[PBEsol + transition-state theory with r²SCAN vibrations] the Al adatom on Al/Cu-terminated C2/m CuAl(20-1), top atoms shifted to the lowest form found in the cut's own cell, cell with β = 125° (remark: the same calculation in r2SCAN missed its lab check on pure metals' adatoms; this form of the face wouldn't be stable in equilibrium): log10 of the defect diffusion coefficient in cm²/s at 300 °C perpendicular to [0-10] = -10.3, log10 surface mass diffusivity δD [cm³/s], stoichiometric crystal, across [0-10], 100 °C = -26.5, log10 surface mass diffusivity δD [cm³/s], stoichiometric crystal, across [0-10], 300 °C = -20.2, log10 surface mass diffusivity δD [cm³/s], stoichiometric crystal, across [0-10], 400 °C = -18.5
[r²SCAN on r²SCAN+rVV10 geometries] (101) surface of α-cristobalite SiO2 with a single-silanol density of 4.9 nm⁻², O atom (in C2H4O; bonded to C, and to Si of the surface) of reacted MeCHO (turned into C2H5O2 (with OH from the slab, on Si)), coverage = 0.61/nm2 (remark: other products may be lower): Q_Bader of O (ground state) = -1.42 e, Bader atomic charge q(O) in the core-hole final state, hole charge counted = -0.80 e, adsorbate Bader electron gain in the core-hole state (overstates charge transfer) = 0.26
[PBEsol on HSE06 geometries] 4H-SiC, Cl_C–V_Si complex, 4H polytype, charge 0, spin 1/2, on the hexagonal site of C and the quasi-cubic site of Si, about C1 symmetry, nucleus: C with 4 Si at 1.87 to 1.90 Å, 2.93 Å from the atom with the most spin: carbon-13 contact hyperfine coupling = 11.0 MHz, anisotropic ¹³C HFC A_aniso (A∥ = A_iso + 2A_aniso) = 2.84 MHz, integrated spin magnetization in the atom's Voronoi volume = 0.027 electrons
[transition-state theory on r²SCAN+rVV10] Mo (110), bare, MoCl5 adsorbed on a full inhibitor layer of 1-hexyne (bound by BuCCH → C6H9* + ½ H2; 5.9 per nm²), cell footprint 1.54 nm² (remark: not checked against measurements; the adsorbed precursor is ionized, so this holds only at about one per cell; with estimated vibrations): Arrhenius activation energy E_a,des for desorption of the intact molecule, T = 400 °C = 0.98 eV, log10 of the desorption prefactor of the molecularly adsorbed species in s⁻¹ at 400 °C = 16.8, lg(k_des/s⁻¹), molecular desorption, T = 250 °C = 7.4, lg(k_des/s⁻¹), molecular desorption, T = 400 °C = 9.5, lg(k_des/s⁻¹), molecular desorption, T = 550 °C = 10.9
[rev-vdW-DF2] a 5-layer stack of BN in Ab Ca Ab Ba Ab stacking, sites lettered from the bottom, anions in capitals (remark: not checked against measurements): avg. ESP at layer 2 atoms minus avg. ESP at layer 1 atoms (bottom-up numbering) = -103.1 mV, avg. ESP at layer 3 atoms minus avg. ESP at layer 2 atoms (bottom-up numbering) = 136.0 mV, avg. ESP at layer 4 atoms minus avg. ESP at layer 3 atoms (bottom-up numbering) = 2.9 mV, avg. ESP at layer 5 atoms minus avg. ESP at layer 4 atoms (bottom-up numbering) = -28.4 mV
[ωB97M-V//ωB97X-D3(BJ)] electron-impact dissociative attachment of As(O)H2 gas forming AsH2 and O⁻ (remark: not checked against measurements): thermodynamic threshold (T = 0 K) = 1.79 eV
[r²SCAN] InGaZnO4 in a low-density amorphous state at 5.53 g/cm³, O atom (bonded to 2 Ga and 1 Zn at 1.81 to 2.02 Å), defect-free, melt-quenched sample 5 (remark: such values missed their lab check; a learned potential made the glass): ¹⁷O C_Q = 4.50 MHz, electric field gradient asymmetry parameter = 0.84
[r²SCAN] N at the coincidence interface of Ir(111) with Ti(0001), most stable interstitial site, one solute atom per 1.02 nm², matched at 16:13 surface cells, rotated by 13.9°, Ti strained by 2.7% and 2.7% (remark: not checked against measurements; an idealized interface, with no sites tried inside the Ti; the interface's composition is only metastable; a lower structure may exist): ΔE_seg from a bulk Ir interstitial site (negative = attractive) = -5.04 eV
[r²SCAN+rVV10] NiAl(110) + 13.0 N/nm² (adsorbed on the bare surface), simulation cell with a 0.92 nm² cross-section parallel to the surface (remark: a rebuilt layer, which a real surface needn't reach): mean net atomic charge (Bader) of added N with 3 Al neighbours = -2.43 e, mean N-Al bond distance for added N coordinated to 3 Al = 1.802 Å
[r²SCAN+rVV10 with HSE06 band edges] GaSb-I, point defect Mo_i (remark: an unsure finite-size correction; a lower state may be missing; such peaks were too low in GaN): free-to-bound emission peak (radiative electron capture, initial q = +1) = 0.38 eV
[r²SCAN-D4/SMD//B3LYP-D4] aqueous cleavage of the Si-O bond of SiF2-O in the ring SiF2O(SiH2O)3 (a cluster model of SiO2) by HF, microsolvated by 3 extra waters, 1 mol/L etchant, associative route (remark: this method missed its lab check): free energy of the pre-reaction complex with respect to the isolated reactants at 25 °C = 16.5 kJ/mol, activation free energy ΔG‡ from the isolated reactants to TS1 at 25 °C (H transfer with formation of the Si-F bond) = 19.0 kJ/mol, ΔG for forming the first intermediate, an adduct, from the separate reactants at 25 °C = 1.2 kJ/mol, Gibbs energy of the Si–O bond-forming transition state (TS2) at 25 °C measured from the reactants at infinite separation = 39.8 kJ/mol, ΔG of the second intermediate vs. separated reactants (adduct, 25 °C) = 28.3 kJ/mol, G(INT3, adduct) − G(separated reactants) at 25 °C = 27.0 kJ/mol
[r²SCAN+rVV10] otherwise H-terminated Si0.5Ge0.5(001)-(2×1), band of the antisymmetric deformation of SiH3 bonded to Si (4 modes per cell) at the reacting site after the step Si2H6(g) → SiH3* + SiH3* (at the two atoms of one dimer (bare Si and bare Si)), cell covering 2.5 square nanometres (remark: the product may have lower forms): min. harmonic freq. in the band = 933 cm-1, maximum harmonic wavenumber among the band's modes = 938 cm-1
[a collision-limit estimate on r²SCAN-D4//PBE0-D3(BJ)] gas-phase reaction Pd(CO)4 → Pd(CO)3 + CO (remark: not checked against measurements): log10 of an upper bound on the high-pressure rate constant in s⁻¹ at 200 °C = 11.3, log10 of an upper bound on the high-pressure rate constant in s⁻¹ at 300 °C = 12.4
[rev-vdW-DF2] parallel bilayer of H-WTe2 on H-MoTe2 in AbA BcB stacking, stacking order: bottom → top, anions: uppercase, in-plane lattices: strained to match (remark: not checked against measurements): electrostatic potential offset between vacuum plateaus (top minus bottom) = -14.1 mV, interlayer shear mode frequency in the rigid-layer approximation = 14.9 cm-1, interlayer breathing mode of rigid layers = 23.3 cm-1
[RPBE] InP [F-43m], periodically ordered alloy containing 1 C_In per 8 In lattice sites, electrically neutral F-43m cell of In7CP8, shear loading along [11-2] on (111), fully relaxed apart from the imposed shear (remark: not checked against measurements; earlier instabilities weren't tested): ideal shear strength (first maximum of the true stress) = 2.53 GPa, engineering shear strain γ_m corresponding to the stress maximum = 21 %
[HSE06] wurtzite GaN [P63mc], B on Ga's site next to a vacancy of Ga, charge -2, spin 1/2, about C1 symmetry, nucleus: N with 1 B at 1.66 Å and 3 Ga at 1.99 to 2.00 Å, 2.5 Å from the atom with the most spin: nitrogen-14 hyperfine interaction tensor eigenvalue closest to zero = 13.6 MHz, ¹⁴N A-tensor eigenvalue of intermediate magnitude = 13.6 MHz, ¹⁴N HFC tensor principal value of greatest magnitude = 24.4 MHz, core-polarization contribution to the ¹⁴N isotropic hyperfine coupling constant = -3.35 MHz